With DFT (LDA), we obtain for CuAu-type NbIr ((100) plane strained biaxially by -2.4%) an average DOS within approximately ±0.2 eV of the Fermi level of 0.793 states/eV per atom and a ⟨v_F⟩ of 6.248 10⁵ m/s. Calculations on Ti4RuAlC2 (P-6m2) (using the Zr4RuAlC2 cell parameters) with DFT (PBEsol) yield an average DOS within approximately ±0.2 eV of the Fermi level of 0.678 states/eV per atom.